DFT results

transition-state theory on rev-vdW-DF2//r²SCAN+rVV10 predicts that AsH3 adsorbed on dried amorphous SiO2, with strained, exposed Si and 1.4 free OH per nm² (1.45 nm² cell, gas at 10 Pa) (remark: not checked against measurements; one patch of a glass that a learned potential made; the slab has a lower form) has a log10 of the equilibrium fractional coverage by the intact molecule at 250 °C, ignoring reactions of -8.5.
transition-state theory on r²SCAN+rVV10 predicts that MoCl5 adsorbed on a full inhibitor layer of benzenethiol (bound by PhSH + NH2* → C6H5S* + NH3; 3.4 per nm²) on non-crystalline Si3N4 with 4.3 surface NH2 and 4.3 surface NH per square nanometer (1.16 nm² cell, gas at 10 Pa) (remark: not checked against measurements; one patch of a glass that a learned potential made; the slab has a lower form; with estimated vibrations) has a log10 of the equilibrium fractional coverage by the intact molecule at 400 °C, ignoring reactions of -9.2.
transition-state theory on rev-vdW-DF2//r²SCAN+rVV10 gives pyridine adsorbed on clean TiN(100) (1.16 nm² cell, gas at 10 Pa) (remark: not checked against measurements) a log10 of the equilibrium fractional coverage by the intact molecule at 250 °C, ignoring reactions of -5.1.
transition-state theory on optB88-vdW//r²SCAN+rVV10 predicts that tetrakis(dimethylamido)zirconium adsorbed on a full inhibitor layer of acetylacetone (enol) (bound by Hacac → C5H7O2* + ½ H2; 2.7 per nm²), less one molecule per cell, on W(110) (clean surface) (1.48 nm² cell, gas at 10 Pa) (remark: not checked against measurements; with estimated vibrations) has a log10 of the equilibrium fractional coverage by the intact molecule at 250 °C, ignoring reactions of -11.3.
transition-state theory on optB88-vdW//r²SCAN+rVV10 gives bis(ethylcyclopentadienyl)ruthenium adsorbed on a full inhibitor layer of acetylacetone (enol) (bound by Hacac + OH* → C5H7O2* + H2O; 3.3 per nm²) on a-HfO2 with a surface OH coverage of 6.7 per nm² (1.19 nm² cell, gas at 10 Pa) (remark: not checked against measurements; crowded by its periodic images; one patch of a glass that a learned potential made; with estimated vibrations) a log10 of the equilibrium fractional coverage by the intact molecule at 250 °C, ignoring reactions of -5.1.
transition-state theory on optB88-vdW//r²SCAN+rVV10 predicts that tetrakis(dimethylamido)titanium adsorbed on a full inhibitor layer of aniline (bound by aniline + OH* → C6H6N* + H2O; 2.7 per nm²), less one molecule per cell, on a-TiO2 with a surface OH coverage of 4.1 per nm² (1.46 nm² cell, gas at 10 Pa) (remark: not checked against measurements; one patch of a glass that a learned potential made; with estimated vibrations) has a log10 of the equilibrium fractional coverage by the intact molecule at 250 °C, ignoring reactions of -0.9.
transition-state theory on r²SCAN+rVV10 gives bis(ethylcyclopentadienyl)ruthenium adsorbed on a full inhibitor layer of acetylacetone (enol) (bound by Hacac + OH* → C5H7O2* + H2O; 3.0 per nm²), less one molecule per cell, on monoclinic ZrO2(-111), hydroxylated (4.5 bridging OH per nm²) (1.33 nm² cell, gas at 10 Pa) (remark: not checked against measurements; the reference layer relaxed to a lower form; with estimated vibrations) a log10 of the equilibrium fractional coverage by the intact molecule at 250 °C, ignoring reactions of -6.4.
transition-state theory on rev-vdW-DF2//r²SCAN+rVV10 predicts that H2 adsorbed on a full inhibitor layer of ethanethiol (bound by EtSH → C2H5S* + ½ H2; 6.1 per nm²) on Cu(111) (clean surface) (1.48 nm² cell, gas at 10 Pa) (remark: r2SCAN+rVV10 missed its lab check on layers' densities and losses) has a log10 of the equilibrium fractional coverage by the intact molecule at 250 °C, ignoring reactions of -6.3.
transition-state theory on optB88-vdW//r²SCAN+rVV10 predicts that Hf(NO3)4 adsorbed on amorphous Al2O3 with 7.2 OH per nm² (1.11 nm² cell, gas at 10 Pa) (remark: not checked against measurements; includes a surface proton's move; one patch of a glass that a learned potential made; the slab has a lower form) has a log10 of the equilibrium fractional coverage by the intact molecule at 250 °C, ignoring reactions of 0.0.
transition-state theory on r²SCAN+rVV10 gives (cyclopentadienyl)tris(dimethylamido)hafnium adsorbed on a full inhibitor layer of acetylacetone (enol) (bound by Hacac → C5H7O2* + ½ H2; 2.5 per nm²), less one molecule per cell, on Ru(0001) (clean surface) (1.57 nm² cell, gas at 10 Pa) (remark: not checked against measurements; with estimated vibrations) a log10 of the equilibrium fractional coverage by the intact molecule at 250 °C, ignoring reactions of -4.5.
transition-state theory on r²SCAN+rVV10 gives MoO2Cl2 adsorbed on a full inhibitor layer of trimethoxy(phenyl)silane (bound by SiPh(OMe)3 → SiC9H13O3* + ½ H2; 1.3 per nm²), less one molecule per cell, on Mo(110) (clean surface) (1.54 nm² cell, gas at 10 Pa) (remark: not checked against measurements; with estimated vibrations) a log10 of the equilibrium fractional coverage by the intact molecule at 400 °C, ignoring reactions of 0.0.
transition-state theory on optB88-vdW//r²SCAN+rVV10 predicts that HfCl4 adsorbed on Pt(111) (clean surface) (1.07 nm² cell, gas at 10 Pa) (remark: not checked against measurements; its electronic state is in doubt) has a log10 of the equilibrium fractional coverage by the intact molecule at 250 °C, ignoring reactions of -0.1.
transition-state theory on r²SCAN+rVV10 predicts that MoO2Cl2 adsorbed on a full inhibitor layer of 3-hexyne (bound by hexyne → C6H9* + ½ H2; 3.4 per nm²), less one molecule per cell, on Co(0001) (clean surface) (1.47 nm² cell, gas at 10 Pa) (remark: not checked against measurements; the reference layer relaxed to a lower form; with estimated vibrations) has a log10 of the equilibrium fractional coverage by the intact molecule at 400 °C, ignoring reactions of 0.0.
transition-state theory on rev-vdW-DF2//r²SCAN+rVV10 predicts that H2 adsorbed on OH-terminated a-MoO3 (4.1 OH/nm²) as a model for molybdenum native oxide (1.46 nm² cell, gas at 10 Pa) (remark: not checked against measurements; one patch of a glass that a learned potential made) has a log10 of the equilibrium fractional coverage by the intact molecule at 250 °C, ignoring reactions of -7.9.